Computed values

[r²SCAN+rVV10] tetragonal SrCaCuO₂Br₂ (space group I4mm): mh* (ab plane) = 0.39 m_e
[r²SCAN+rVV10] In2UCl4F2 (space group C2/m): effective mass of holes at 28° to the c-axis = 23 m_e, hole effective mass along the b axis = 25 m_e
[r²SCAN+rVV10] C16H11ClN2OS2 (space group P-1): effective mass of holes at 17° to the ac-plane normal = 9.1 m_e, mh* (3° from a) = 24 m_e
[r²SCAN] orthorhombic Sr₂As₂S₅ (space group Pca2₁): effective hole mass parallel to a = 0.63 m_e, hole effective mass along c = 1.1 m_e, hole effective mass along the b axis = 1.7 m_e
[r²SCAN+rVV10] triclinic C₁₅H₆BrF₄N (space group P-1): effective mass of holes at 18° to the c-axis = 1.3 m_e, effective hole mass along a direction 22 degrees from the crystallographic b axis = 7.1 m_e, hole effective mass at 14° from the a* axis = 42 m_e
[r²SCAN+U+rVV10] CuMn5O12 (space group C2/m): effective hole mass parallel to a = 2.7 m_e, hole effective mass along the b axis = 35 m_e
[r²SCAN+rVV10] monoclinic CsLiYBr₅ (space group C2/c): hole effective mass along the b axis = 5.6 m_e, mh* (8° from a) = 5.8 m_e, hole mass 8° off the ab-plane normal = 22 m_e
[r²SCAN] rhombohedral Sr₆HoSc(BO₃)₆ (space group R-3): mh* (ab plane) = 11 m_e, hole effective mass along c = 6.1 m_e
[r²SCAN+U+rVV10] rhombohedral Tl₂PbMnBr₆ (space group R-3): mh* (ab plane) = 1.5 m_e, hole effective mass along c = 2.6 m_e
[r²SCAN+rVV10] triclinic CuC₂O₂N₂H₁₀Cl₂ (space group P-1): mh* (4° from a) = 1.6 m_e, effective hole mass along a direction 5 degrees from the crystallographic b axis = 20 m_e
[r²SCAN+rVV10] rhombohedral SrLaAsS (space group R3m): mh* (ab plane) = 0.81 m_e, hole effective mass along c = 1.1 m_e
[r²SCAN+rVV10] triclinic C₁₅H₁₃ClN₄O₄ (space group P-1): hole effective mass along the b axis = 1.6 m_e
[r²SCAN+rVV10] triclinic C₁₄H₁₁LiO₄ (space group P-1): mh* (4° from a) = 1.6 m_e, effective mass of holes at 14° to the ac-plane normal = 6.2 m_e, effective mass of holes at 14° to the c-axis = 12 m_e
[r²SCAN] monoclinic PaO(AsO₄) (space group C2/c): hole effective mass along c = 0.81 m_e, effective hole mass mh along the reciprocal axis a* = 13 m_e
[r²SCAN] Pa6UN12 (space group R-3): mh* (ab plane) = 2.6 m_e, hole effective mass along c = 3.9 m_e
[r²SCAN+rVV10] monoclinic LaPuNIBr₂ (space group C2/m): hole effective mass along the b axis = 8.1 m_e
[r²SCAN] rhombohedral BiAlO3 (space group R3c): mh* (ab plane) = 2.6 m_e, hole effective mass along c = 3.5 m_e
[r²SCAN] BaZrN2 (space group P4/nmm): mh* (ab plane) = 0.42 m_e, hole effective mass along c = 4.7 m_e
[r²SCAN+rVV10] monoclinic Cs₃SbS₄·H₂O (space group P2₁/c): mh* (4° from a) = 12 m_e, hole effective mass along the b axis = 14 m_e, hole mass 4° off the ab-plane normal = 32 m_e
[r²SCAN+rVV10] Ag2(NH3)4SO4 (space group P-421c): mh* (ab plane) = 8.6 m_e, hole effective mass along c = 0.47 m_e
[r²SCAN+U+rVV10] PbFe(TeO3)2 (space group C2/c): hole effective mass along [10−1] = 5.7 m_e, effective hole mass 24° away from the [101] direction = 28 m_e, hole effective mass along the b axis = 45 m_e
[r²SCAN] tetragonal Ag₂MgO₄ (space group I4₁/a): mh* (ab plane) = 4.2 m_e, hole effective mass along c = 16 m_e
[r²SCAN] Nd4MnOSe6 (space group P63mc): mh* (ab plane) = 1.8 m_e, hole effective mass along c = 1.5 m_e
[r²SCAN+U] orthorhombic ilvaite (CaFe₃Si₂O₈(OH)): hole effective mass along the b axis = 6.4 m_e
[r²SCAN] monoclinic ordered Na₀.₅Li₀.₅NO₃ (space group C2/c): hole effective mass along the b axis = 4.6 m_e, effective hole mass 4° away from the [101] direction = 12 m_e
[r²SCAN+U] Li3CrO4 (space group Pc): effective hole mass 12° away from the [10−1] direction = 7.2 m_e, effective hole mass 20° away from the [101] direction = 23 m_e, hole effective mass along the b axis = 27 m_e
[r²SCAN+rVV10] CsLiBeCl4 (space group P21/m): hole effective mass along the b axis = 0.70 m_e, effective hole mass parallel to a = 15 m_e
[r²SCAN] tetragonal RbK₂AsO₄ (space group I-42m): mh* (ab plane) = 5.5 m_e
[r²SCAN+rVV10] monoclinic K₂Cu(C₂O₄)₂·4H₂O (space group P2₁/c): effective mass of holes at 4° to the c-axis = 42 m_e
[r²SCAN+rVV10] triclinic C₁₈H₁₃Cl₂N₃OS (space group P-1): effective hole mass 21° away from the [101] direction = 14 m_e
[r²SCAN+U+rVV10] WBrCl3 (space group P-1): effective mass of holes at 6° to the c-axis = 3.4 m_e, effective hole mass 26° away from the [111] direction = 12 m_e
[r²SCAN] orthorhombic Ca₃ZnO₄ (space group Pmn2₁): hole effective mass along c = 0.78 m_e, effective hole mass parallel to a = 19 m_e